TiNbRu₂ (Cmcm) | HISS | volume 14.8 Å³ per atom
GaAl₂N₃ (P6₃mc) | r²SCAN | lattice constant a 3.131 Å | lattice constant c 15.17 Å | density 4.273 g/cm³ | mean distance to the nearest neighbour 1.901 Å